Calculated properties

A surface Zr atom (bonded to 6 O, and to Cl of the adsorbate; 1.3 Å below the adsorbate-free surface's top heavy atom) beside the adsorbed product of the step MoO2Cl2 → MoO2Cl* + Cl* on bare m-ZrO2(-111) surface (adsorption density 0.75 nm⁻²) was studied in r2SCAN+rVV10 (remark: the product may have lower forms), where its length of the shortest zirconium–oxygen bond equals 2.05 Å, its maximum bond distance r_max(Zr–O) equals 2.20 Å and its surface–adsorbate Zr–Cl bond length equals 2.59 Å.